DFT results

When the appearance of F⁺ from gaseous HfOF under electron impact (co-products: HfO + 2 e⁻) is calculated with ωB97M-V//ωB97X-D3(BJ) (remark: not checked against measurements), the thermodynamic threshold (T = 0 K) is 23.14 eV.